Computed values

r2SCAN+rVV10 gives Al(100) deposited on SiSe2(010) (remark: this method failed a lab check: work of separation) a work of separation (WoS) of 0.25 J m-2.
r2SCAN+rVV10 predicts that Ti2AlN(0001) deposited on CoAl2O4(111) has a smallest cross-interface atomic separation of 1.91 angstrom and a dipole potential step across the interface of 0.42 eV.
r2SCAN+rVV10 gives bilayer Ta2Te3 (remark: this method failed a lab check: work of separation) a reversible work of separation per unit interface area of 0.349 J m-2.
r2SCAN+rVV10 with HSE06 band edges predicts that R-3m Ba3P2O8(0001) on R-3 MgPSe3(0001) has a valence band offset E_v(Ba3P2O8) − E_v(MgPSe3) of 1.03 eV and a conduction band offset E_c(Ba3P2O8) − E_c(MgPSe3) of 5.09 eV.
r2SCAN with HSE06 band edges predicts that the TaGe2–ZnTe(001) interface (remark: this method failed a lab check: a barrier's change between two contacts on one III–V crystal; this method failed a lab check: a barrier's change between two nitrides or other such compounds on Si or Ge) has an n-type barrier height of 1.07 eV and a p-type barrier height of 0.89 eV.
r2SCAN+rVV10 with dielectric-dependent hybrid r2SCAN band edges predicts that the InGaP2(100) [zincblende (110)]/AlGaAs2(112) [zincblende (110)] heterojunction, lattice match 4 (remark: not checked against measurements) has a valence band offset E_v(InGaP2) − E_v(AlGaAs2) of -0.08 eV and a conduction band offset E_c(InGaP2) − E_c(AlGaAs2) of -0.03 eV.
r2SCAN+rVV10 with HSE06 band edges gives the ScAlN2(100) [wurtzite (11-20)]/GeSe(100) heterojunction a valence band offset E_v(ScAlN2) − E_v(GeSe) of -1.48 eV and a conduction band offset E_c(ScAlN2) − E_c(GeSe) of 1.40 eV.
r2SCAN+rVV10 predicts that Pb2ZrTiO6(110) [perovskite (100)] deposited on LaOF(001) has a work of separation (WoS) of 1.87 J m-2, a smallest cross-interface atomic separation of 1.94 angstrom and a dipole potential step across the interface of -1.72 eV.
r2SCAN meta-GGA gives the NiGe–diamond(110) interface an interfacial energy γ of 3.94 J m-2.
r2SCAN+rVV10 with HSE06 band edges gives Pm-3m ScPd3(100) on Fd-3m ZnGa2O4(100) (remark: this method failed a lab check: a barrier's change between two metals on one substrate) an n-type barrier height of 1.17 eV and a p-type barrier height of 3.25 eV.
r2SCAN with HSE06 band edges gives Sc3La on an a-Al2O3 substrate (remark: a learned potential made the glass; doubtful) a p-type barrier height of 4.949 eV.
r2SCAN+rVV10 gives AgInS2(101) deposited on LaP(100) a work of separation (WoS) of 0.90 J m-2, a smallest cross-interface atomic separation of 2.42 angstrom and a dipole potential step across the interface of 1.15 eV.
r2SCAN meta-GGA gives V3Pt on InGaP2(001) an interfacial energy γ of 0.22 J m-2.
r2SCAN+rVV10 gives the BeTe(110)/ZnSnAs2(110) heterojunction, lattice match 4 (remark: this method missed its lab check) a valence band offset E_v(BeTe) − E_v(ZnSnAs2) of -0.46 eV and a conduction band offset E_c(BeTe) − E_c(ZnSnAs2) of 1.29 eV.
r2SCAN+rVV10 gives the interface between TiN(001) and Re-terminated ReB2(0001) an interfacial cleavage energy of 2.75 J m-2, a work of adhesion (capped at twice the metal surface energy) of 2.75 J m-2, a wetting angle of 57 ° and an equilibrium interfacial distance d_0 of 2.20 angstrom.
r2SCAN+rVV10 with HSE06 band edges gives MoO3/ZrNCl bilayer (remark: unreliable, as it has next to no gap) a conduction band offset E_c(MoO3) − E_c(ZrNCl) of -2.063 eV.
r2SCAN with HSE06 band edges gives the HfRh3–N-terminated diamond(001) interface (remark: this method failed its lab check) an n-type barrier height of 3.23 eV and a p-type barrier height of 2.07 eV.
r2SCAN+rVV10 gives Na2HgO2(001) deposited on MgTa2O6(100) a work of separation (WoS) of 0.31 J m-2, a smallest cross-interface atomic separation of 2.53 angstrom and a dipole potential step across the interface of -1.25 eV.
r2SCAN meta-GGA predicts that As segregated at the SiO2/Si(001) interface on the Si site, roughened interface model (0.84×10¹⁴ atoms/cm²) (remark: another sort of site lies lower; a nearly equal site gives another shift; includes band bending; an idealized interface; this method failed its lab check) has an upward shift of the SiO2 band edges relative to silicon caused by the dopant of -0.32 eV.
r2SCAN+rVV10 gives Cmcm HfGe2(021) on Pnma Co2Si(101) a work of separation (WoS) of 3.49 J m-2, a smallest cross-interface atomic separation of 2.25 angstrom and a contact potential V_c of -0.29 eV.
r2SCAN+rVV10 gives MgTi2O5(110) deposited on GeAsSe(001) a work of separation (WoS) of 0.38 J m-2, a smallest cross-interface atomic separation of 2.89 angstrom and a dipole potential step across the interface of 0.18 eV.
r2SCAN+rVV10 with HSE06 band edges predicts that the CuInTe2(110)/InAs(110) heterojunction (remark: this method missed its lab check) has a conduction band offset E_c(CuInTe2) − E_c(InAs) of 0.72 eV.
r2SCAN+rVV10 with HSE06 band edges predicts that the interface between TiN(001) and Ca-terminated CaZrO3(010) has an n-type barrier height of 0.74 eV.
r2SCAN+rVV10 gives P-3m1 SrMg2N2(10-11) on I-42d SiO2(110) a smallest cross-interface atomic separation of 1.67 angstrom.
r2SCAN meta-GGA predicts that Ga- or In-site Mg at the In0.25Ga0.75As-on-GaAs(001) interface (0.78×10¹⁴ atoms/cm²) has a segregation energy E_seg from the GaAs interior of -0.18 eV and a segregation energy E_seg from the In0.25Ga0.75As interior of 0.07 eV.
r2SCAN+rVV10 with HSE06 band edges predicts that the hexagonal MoS2(0001)/ScVO4(101) heterojunction has a valence band offset E_v(MoS2) − E_v(ScVO4) of 1.56 eV and a conduction band offset E_c(MoS2) − E_c(ScVO4) of -1.13 eV.
r2SCAN with hybrid band edges predicts that the In2AsP–a-Y0.7Nb0.3O1.8 interface (remark: a learned potential made the glass; this method failed its lab check) has a conduction band offset E_c(Y0.7Nb0.3O1.8) − E_c(In2AsP) of 2.552 eV and a valence band offset E_v(In2AsP) − E_v(Y0.7Nb0.3O1.8) of 2.122 eV.
r2SCAN+rVV10 gives cubic LaAlO3(110) deposited on δ-NbN(100) (remark: carriers leaked into the film; this method missed its lab check) a film ε_∞,zz (z along the surface normal) of 4.48.
r2SCAN+rVV10 with HSE06 band edges predicts that ZrN(100)/BiOBr monolayer (remark: this method failed a lab check: a barrier's change between two contacts, against spectra) has a p-type barrier height of 3.961 eV.
r2SCAN with HSE06 band edges predicts that Sc5Si3 on AlGaN2(000-1) (remark: this method failed its lab check) has an n-type barrier height of 1.59 eV and a p-type barrier height of 2.59 eV.
r2SCAN+rVV10 with HSE06 band edges gives the MoSe2(0001)/Si3Ge(110) [diamond structure (100)] heterojunction a valence band offset E_v(MoSe2) − E_v(Si3Ge) of -0.33 eV and a conduction band offset E_c(MoSe2) − E_c(Si3Ge) of 0.24 eV.
r2SCAN meta-GGA gives crystalline MoPt on an a-ZrO2 substrate, with 2 O/nm² at the interface (remark: a learned potential made the glass; this method failed its lab check) a metal gate effective work function of 4.628 eV.